Computed values

With r2SCAN+U, we obtain for Ag1 Co3 Ni1 O8 (space group C2/m) an avg. Bader charge (Ag) of 1.04 e, an avg. Bader charge (Ni) of 1.46 e, an avg. Bader charge (Co) of 1.61 e and an avg. Bader charge (O) of -0.92 e.
With r2SCAN, we obtain for Al1 Cu1 Ga2 Ir2 Ti3 (space group Amm2) a relative change in magnetic moment per unit volumetric strain, (dM/M)/(dV/V) of 1.75 and a hydrostatic bulk modulus of 178 GPa.
With r2SCAN, we obtain for Ga2 Hf1 Pd2 (space group Pmmn) a per-atom electron population of the occupied Ga(4p) states of 2.2 and a DOS-weighted average of E − E_F over occupied Ga 4p states of -3.58 eV.
Calculations on Mn1 Rh2 Si1 (space group P4/mmm) with r2SCAN yield an absorption cross section per particle volume (C_abs/V) for a small sphere immersed in water, 400 to 700 nm of 13 μm²/μm³ and an absorption cross section per particle volume (C_abs/V) for a small sphere immersed in water, 700 to 1350 nm of 3.7 μm²/μm³.
Calculations on the Mössbauer signal from 119Sn nuclei in Au1 Mn1 Sn1 (space group F4̄3m) with r2SCAN yield a Sn isomer shift δ (vs. CaSnO₃ or SnO₂) of 1.80 mm/s and a quadrupole splitting ΔE_Q of Sn of 0.00 mm/s.
With r2SCAN, we obtain for In1 O4 Pd2 (space group I4₁/a) a reflectance trough wavelength of 660 nm and a reflectance at the dip of 20 %.
Calculations on Au1 Cu1 O4 Zn1 (space group Imma) with r2SCAN+U yield an average volume of copper atoms by Bader partitioning of 10.0 Å3, an average volume of zinc atoms by Bader partitioning of 11.1 Å3, an average volume of gold atoms by Bader partitioning of 16.7 Å3 and an average volume of oxygen atoms by Bader partitioning of 13.1 Å3.
With r2SCAN, we obtain for Pt4Cu3Si (space group I4/mmm) a ħω_p (intraband, unscreened) of 6.25 eV, an unscreened plasma energy (minimum over polarisation directions) of 5.60 eV, a position of the lowest plasmon resonance of 17.35 eV, a Q_LSP (−ε′/ε″) at 633 nm of 0.17, an α_s (opaque sample) of 37 % and a daylight transmission at 10 nm thickness of 25 %.
Calculations on Pd13 Pt3 (space group Amm2) with r2SCAN yield a N(E_F) including spin-orbit coupling of 1.60 per eV per atom.
Calculations on Ca2Sc2Sb2P (space group I4/mmm) with r2SCAN+rVV10 yield a volume of 27 Å^3/atom.
Calculations on Ge2 La6 S3 Se1 (space group C2/m) with r2SCAN+rVV10 yield an imaginary part of the dielectric constant due to interband transitions at 0.5 eV of 7.9, an imaginary part of the dielectric constant due to interband transitions at 0.75 eV of 4.5, an imaginary part of the dielectric constant due to interband transitions at 1 eV of 5.9, an imaginary part of the dielectric constant due to interband transitions at 1.25 eV of 9.1, an imaginary part of the dielectric constant due to interband transitions at 1.5 eV of 9.0 and an imaginary part of the dielectric constant due to interband transitions at 2 eV of 7.1.
With r2SCAN, we obtain for Mo1 V3 W2 (space group Cmmm) a ħω_p (intraband, unscreened) of 6.40 eV, an unscreened plasma energy (minimum over polarisation directions) of 5.81 eV, a position of the lowest plasmon resonance of 10.78 eV, a Q_LSP (−ε′/ε″) at 633 nm of 0.08, an α_s (opaque sample) of 35 % and a daylight transmission at 10 nm thickness of 17 %.